First-principles data

rhombohedral elemental antimony, (0001)-plane biaxial strain: +1.2%
functional: PET-OMat-S (machine-learned potential)
strain energy: 2.328 meV/atom
mean in-plane stress (negative in compression): 0.994 GPa

Fe5Ni [C2/m], uniaxial ε_[010] = +2.4%, ε_⊥ = 0
functional: MEAM (force field)
strain energy: 4.134 meV/atom
applied uniaxial stress (σ > 0 for tension): 4.585 GPa

ZrTa2N3 [C2/m], +0.75% uniaxial strain along [001]
functional: PET-OMat-S (machine-learned potential)
strain energy: 0.320 meV/atom
applied uniaxial stress (σ > 0 for tension): 1.210 GPa

diindium trioxide [P3121], (11-20)-plane biaxial strain: +1%
functional: DFT (PBEsol)
strain energy: 1.653 meV/atom
mean in-plane stress (negative in compression): 2.372 GPa

Pd3AuSn2 [P-3m1], +1% [1-100] uniaxial strain
functional: PET-OMat-S (machine-learned potential)
strain energy: 0.303 meV/atom
applied uniaxial stress (σ > 0 for tension): 0.550 GPa

Hf3NbO8 [I-42m], -1% uniaxial strain along [001]
functional: DFT (PBE)
strain energy: 1.089 meV/atom
applied uniaxial stress (σ > 0 for tension): -2.675 GPa

Zn3InAlO6 [R3m], (0001)-plane biaxial strain: -2%
functional: DFT (PBE)
strain energy: 8.045 meV/atom
mean in-plane stress (negative in compression): -5.331 GPa

cadmium monoantimonide [Pbca], (001)-plane biaxial strain: +1.5%
functional: MACE-MPA-0+D3(BJ) (machine-learned potential)
strain energy: 3.036 meV/atom
mean in-plane stress (negative in compression): 1.106 GPa

ordered W0.25Mo0.75Te2 [Pmm2], +0.5% [100] uniaxial strain
functional: rev-vdW-DF2
strain energy: 0.210 meV/atom
applied uniaxial stress (σ > 0 for tension): 0.578 GPa

Mg3SbBi [P3m1], ε_biax = +1.6% in the (0001) plane, all other strains zero
functional: DFT (r2SCAN)
strain energy: 4.748 meV/atom
mean in-plane stress (negative in compression): 1.690 GPa

ordered W0.5Mo0.5Se2 [P-6m2], (0001)-plane biaxial strain: -1.2%
functional: PBE+D3(BJ)
strain energy: 4.300 meV/atom
mean in-plane stress (negative in compression): -2.851 GPa

Ba3B2As4 [P212121], (010)-plane biaxial strain: -2%
functional: SevenNet-l3i5+D3(BJ) (machine-learned potential)
strain energy: 3.058 meV/atom
mean in-plane stress (negative in compression): -0.726 GPa